{"formula": "diamond cubic Si", "case": "substitutional chlorine (Cl_Si), charge +2, spin 1/2, about C2v symmetry, nucleus: Si with 3 Si at 2.31 to 2.32 Å, with the most spin, mean of 2 alike", "xc": "DD-PBE0 on HSE06 geometries", "integrated spin magnetization in the atom's Voronoi volume [electrons]": 0.214}